Simulation summary

HSE06 ΔSCF on r²SCAN+rVV10 geometries predicts that an In atom (in C6H19HfInN3O2; bonded to 2 O and N, and to 2 O of the surface) of the adsorbed product of the step In-O-H* + Hf(NMe2)4 → In-O-Hf(NMe2)3* + HNMe2 (earlier: InMe3 binds at O-H and loses Me as CH4, then H2O replaces the grafted group's Me with OH, releasing CH4 (twice)) on α-cristobalite SiO2 (101) with silanol number α_OH = 4.9 nm⁻² (single silanols) (coverage = 0.61/nm2) (remark: not checked against measurements; the product may have lower forms) has an In 3d5/2 chemical shift with respect to In bonded to 3 C in trimethylindium (TMI) vapor of 0.49 eV.

a mean-field microkinetic model on r²SCAN+rVV10//rev-vdW-DF2 (worse than guessing on published processes) gives thermal ALD of RhSi on Si-terminated MnP-type RhSi(011) (b < a < c) using RhCl3 followed by SiH3N(CH3)2 (doses: 10 Pa for 2 s then 100 Pa for 10 s, with 5 s purges) (remark: this model missed its lab check; growth from the precursor alone may be false; some by-products' volatility is assumed; saturation is unsure, as dense layers rebuild the surface; self-limited growth, with solid C favoured; the amount may depend on the film's assumed reach) a net growth per cycle (GPC) of Rh at 200 °C of 10 atoms/nm² and a net growth per cycle (GPC) of Si at 200 °C of 14 atoms/nm².

r2SCAN meta-GGA gives Mo in an interstitial position (Mo_i) in tetragonal BaTiO3 (remark: the perfect host is probably unstable at 0 K; the spin is unsure; a lower state may be missing) a Mo site-projected magnetic moment inside the PAW augmentation sphere, defect charge +5 of 0.70 Bohr magnetons, a Mo site-projected magnetic moment inside the PAW augmentation sphere, defect charge +4 of 1.37 Bohr magnetons, a Mo site-projected magnetic moment inside the PAW augmentation sphere, defect charge +3 of 2.18 Bohr magnetons, a Mo site-projected magnetic moment inside the PAW augmentation sphere, defect charge +2 of 2.76 Bohr magnetons and a Mo site-projected magnetic moment inside the PAW augmentation sphere, defect charge +1 of 2.49 Bohr magnetons.

HSE06 on r²SCAN geometries predicts that C-doped InAs (F-43m, 6.6×10²⁰ cm⁻³, 3.7% of In sites substituted) (periodic dopant array, charge state q = 0, cell fixed to the undoped r2SCAN+rVV10 lattice, no SOC) (remark: not checked against measurements; its carriers are neither clearly free nor bound; the conduction band edge is ill-defined) has a doping-induced shift of the lowest level of the split conduction band edge of -0.737 eV, a spectral weight of the lowest sublevel of the split CBM of 51 %, a change in energy on doping of the second-lowest level arising from the conduction band edge splitting of 0.557 eV and a spectral weight of the second-lowest level formed by splitting of the conduction band edge E_c of 44 %.

HSE06 on r²SCAN geometries predicts that an In atom (neighbours O at 2.07, 2.12, 2.12, 2.16 and 2.20 Å; nearest metal Zn at 3.04 Å; 4.13 Å from the defect) at interstitial H (charge 0; as H on metal; nearest metals Zn at 1.7 Å, In at 2.1 Å, Zn at 2.6 Å, In at 2.8 Å and In at 3.0 Å) in amorphous In-Ga-Zn oxide (In:Ga:Zn = 2:1:1) (remark: a learned potential made the glass; the structure isn't a minimum in HSE06; this form is never the stable one in HSE06) has a s-orbital spin population in the atom's PAW sphere of -0.002 electrons, a spin-up minus spin-down p occupancy of the atom's PAW sphere of -0.001 electrons and a d component of the site-projected spin magnetisation (PAW sphere) of 0.001 electrons.

HSE06 hybrid DFT gives interstitial Ti in wurtzite GaN (P63mc) (in its lowest form at each charge) (remark: not checked against measurements) an algebraically smallest eigenvalue of P_ij, the elastic dipole tensor, in the +2 charge state with E_F at the valence-band edge (positive if the crystal expands) of 10.4 eV, a middle eigenvalue of the elastic dipole tensor, charge state +2, E_F at the valence band maximum (positive for lattice expansion) of 21.6 eV and a largest principal elastic dipole component, q = +2, Fermi level referenced to and set at the VBM (positive sign for lattice dilation) of 21.6 eV.

HSE06 on r²SCAN+rVV10 geometries predicts that an isolated slab with 6 metal-atom layers built from bulk P21/c Hf0.5Zr0.5O2 in the (001) orientation (alternating planes of hafnium and zirconium, oxygen atoms added as peroxide, 1 on each face per 27 Å² cell) (remark: not checked against measurements; the k-mesh can miss a band edge) has an E_EA from the bulk CB edge on the high-vacuum-level side of the film of 3.20 eV and a bulk-based EA of the surface with the lower E_vac of 2.86 eV.

HISS predicts that an O vacancy near the interface of HfO2/SiO2 on the Si(110) substrate (2.2 Å into the amorphous SiO2 from interface 2, the first interface of SiO2 with HfO2, at a site bonded to 1 Hf + 1 Si) (remark: one site in one model; shallow levels aren't counted) has a charge state stable for all Fermi levels in the Si band gap of 0.00 e.

rev-vdW-DF2 on r²SCAN+rVV10 geometries predicts that the reaction Si-O + HCl → Si-Cl + H-O of one molecule with one Si-O bond in OSG network (SiCOH) of composition Si30C10O55H30 with a third as many CH3 groups as silicon atoms (attack at Si bearing 3 O and 1 C, leaving O attached to 2 Si with a bond angle of 151°, at one 1.63 Å bond selected for a low-energy product) (remark: barely checked against measurements; the glass is a bond-switching model; probably about 0.2 eV too low, to judge by coupled cluster on molecules) has a reaction barrier measured from the free molecule and the empty glass of 0.98 eV and an energy barrier relative to the most stable pre-reaction complex at the bond of 1.03 eV.

r2SCAN meta-GGA predicts that Sr-substituted ZnO (P63mc, Zn-site dopant fraction 2.78%, dopant concentration 1.2×10²¹ cm⁻³) (without spin-orbit coupling, periodic arrangement of neutral dopant atoms, undoped bulk r2SCAN cell dimensions) (remark: the same calculation in HSE06 missed its lab check) has a computed change in the gap between the host-like VBM and CBM on doping of 0.075 eV.

r2SCAN meta-GGA gives 3C-SiC (F-43m) with Sn on 3.7% of the C sites (1.8×10²¹ cm⁻³) (periodic array of neutral dopants, at the undoped r2SCAN lattice, no spin-orbit coupling) (remark: not checked against measurements) a host-core-aligned shift of the conduction band minimum (CBM) with doping of -0.044 eV, a spectral weight retained by the conduction band edge of 93 % and a proportion of the CBM wavefunction residing on Sn of 4.8 %.

optB88-vdW//r²SCAN+rVV10 gives the reaction SiH2(NEt2)2 → SiH(NEt2)2* + H* (SiH2(NEt2)2 = bis(diethylamino)silane) at a full inhibitor layer of aniline (bound by aniline → C6H6N* + ½ H2; 2.0 per nm²) on clean tungsten (110) surface (A = 1.48 nm² per cell) (remark: not checked against measurements; from a constrained structure, not a true saddle) an apparent activation energy relative to the separated reactants of -1.84 eV and a change in transition-state energy on inhibition, inhibited minus uninhibited, most favourable site on each surface of 1.45 eV.